Simulation summary

When a neutral vacancy on the sulfur sublattice in Ca₄Sb₂S (space group #122) (simulation box of 28 atoms) is calculated with r2SCAN, the mean outward relaxation of the nearest neighbours around the defect is 0.091 Å and the largest displacement magnitude among host-lattice atoms is 0.099 Å.
When Ni substituting for Rh in MnRhSi (space group Pnma) (25% Ni) is calculated with PBEsol+DMFT, the largest persistent d-electron local moment in the paramagnet is 3.200 μ_B and the maximum short-time (τ = 0) d-shell moment is 3.419 μ_B.
We ran HSE06 on a (010)-oriented Ru₂Co₂NiAl₅ surface (space group #38) (8.1 Å thin film) (remark: doubtful) and found that its vacuum work function is 4.76 eV.
When a (0001)-oriented Pd₃Cu surface (space group #194) (11.1 Å thin film) is calculated with r2SCAN, the mean distance to the closest neighbouring atom is 2.678 Å, the geometric slab thickness excluding atomic radii is 8.944 Å and the minimum atomic pair distance r_min is 2.670 Å.
When a neutral vacancy on the gallium sublattice in Sc₃RhGa₂ (space group #123) (24 atoms per supercell, pure elements as reference) is calculated with r2SCAN, the E_f is 1.38 eV.
We ran PBEsol on C substituting for S (site 1 of 2) in 4H-ZnS (space group P63mc) (1 in 16) (remark: doubtful) and found that its ΔE_sub is 6.05 eV.
When a (001)-oriented Y₄ScAs₅ surface (space group #87) (8.5 Å thin film) is calculated with PET-OMat-S (machine-learned potential), the E_surf is 0.63 J/m^2.
When HfTiBr6 (space group P-31m) is calculated with r2SCAN (remark: doubtful: the run may have ended in a false, metastable or unconverged electronic or spin state), the electronic density of states near the Fermi level (within about 0.4 eV) is 0.414 states/eV per atom, the DOS spin polarization near E_F is 68.28 % and the max. atomic spin moment m_s is 0.831 μ_B.
When a (100)-oriented CoPdNi surface (space group #12) (15.9 Å thin film) is calculated with r2SCAN, the electronic density of states near the Fermi level (within about 0.2 eV) is 0.853 states/eV per atom, the DOS spin polarization near E_F is -69.17 % and the max. atomic spin moment m_s is 2.149 μ_B.
We ran N12 on CdSnHg2Se4 (space group Pmn21) (remark: doubtful) and found that its directional harmonic mean hole mass ⟨1/m_h*⟩⁻¹ is 0.894 m₀.
When a (110)-oriented RhPt₄ surface (space group #87) (4.4 Å thin film) is calculated with SevenNet-l3i5 (machine-learned potential), the E_surf is 1.68 J/m^2.
We ran rev-vdW-DF2 on a gallium-on-tin substitution (3-fold site) in Sn₃O₄ (space group #14) (1/12 substitution) and found that its total spin moment per cell is 0.999 μ_B.
We ran r2SCAN on Sr2FeO3 (space group Immm) and found that its max. atomic spin moment m_s is 3.476 μ_B. As measured, Sr2FeO3 (phase not stated) has an ordered moment of 3.1 μB (for Fe).
We ran HSE06 on Nb₄C₂SiGe (space group #187) and found that its electronic density of states near the Fermi level (within about 0.2 eV) is 0.290 states/eV per atom.
We ran BEEF-vdW on Sb substituting for Ge (5-fold site) in Ca2Ir4ZnGe3 (space group C222) (1 in 9) (remark: doubtful: it includes the strain energy of another functional's geometry) and found that its ΔE_sub is 0.67 eV.
When Cd₂Zn₃SSe₄ (space group #5) is calculated with PBEsol, the effective mass of electrons is 0.09 m₀.
We ran PBEsol on a sodium-on-calcium substitution (11-fold site) in Ca₂Pd₃Sn₂ (space group #160) (25% Na-doped) and found that its electronic density of states near the Fermi level (within about 0.4 eV) is 0.475 states/eV per atom.
We ran r2SCAN on TaNb₂C₃ (space group #12) and found that its electronic density of states near the Fermi level (within about 0.4 eV) is 0.326 states/eV per atom.
We ran PBEsol+D3 on BiSbSe₂Te (space group #160) and found that its directional harmonic mean hole mass ⟨1/m_h*⟩⁻¹ is 0.267 m₀.
When ZnGeO₃ ilmenite is calculated with HSE06, the calculated band gap is 4.41 eV.
When Sr2PdCuAs2 (space group Amm2) is calculated with r2SCAN, the electronic density of states near the Fermi level (within about 0.4 eV) is 0.292 states/eV per atom.
We ran HSE06 on a palladium-on-germanium substitution in MgGeP₂ (space group #122) (1/10 substitution) (remark: doubtful: it includes the strain energy of another functional's geometry) and found that its ΔE_sub is 2.34 eV.
We ran PBEsol on WAu₉Sn₂ (space group #1) (middle pair) and found that its electronic density of states near the Fermi level (within about 0.4 eV) is 0.487 states/eV per atom.
When a silicon-on-aluminum substitution in Cu₉GaAl₂ (space group #123) (1/8 substitution) is calculated with optPBE-vdW, the electronic density of states near the Fermi level (within about 0.4 eV) is 0.284 states/eV per atom.
When the neutral tin self-interstitial in Mg₆Sn₅Bi (space group #12) (simulation box of 24 atoms) is calculated with HSE06, the electronic density of states near the Fermi level (within about 0.4 eV) is 0.347 states/eV per atom.
When a gold-on-silver substitution in SrAg₂Al₃ (space group #191) (1/12 substitution) is calculated with HSEsol, the electronic density of states near the Fermi level (within about 0.4 eV) is 0.228 states/eV per atom.
We ran r2SCAN+D4 on a (010)-oriented Mg₂Au₃Ag₃ surface (space group #71) (9.6 Å thin film) and found that its vacuum work function is 4.28 eV.
We ran r2SCAN on a (100)-oriented MgNi₂P₂ surface (space group #139) (11.5 Å thin film) and found that its vacuum work function is 4.45 eV.
When a sulfur-on-oxygen substitution (site 1 of 2) in Na₅PuO₆ (space group #12) (1/18 substitution) is calculated with HSE06 (remark: doubtful: it includes the strain energy of another functional's geometry), the ΔE_sub is 2.66 eV.
When Ta2WMoS8 (space group P-6m2) is calculated with r2SCAN, the electronic density of states near the Fermi level (within about 0.4 eV) is 0.326 states/eV per atom.
We ran SG4 on the neutral silver self-interstitial in Au₉AgIn₂ (space group #123) (24 atoms per supercell, pure elements as reference) (remark: doubtful: it includes the strain energy of another functional's geometry) and found that its E_f is 3.14 eV.
We ran AM05 on Mg₂ScTiRh₂Pt₂ (space group #111) (remark: doubtful: it includes the strain energy of another functional's geometry) and found that its mixing energy relative to MgScRhPt and MgTiRhPt in the P4̄2m structure is 12.21 meV atom⁻¹.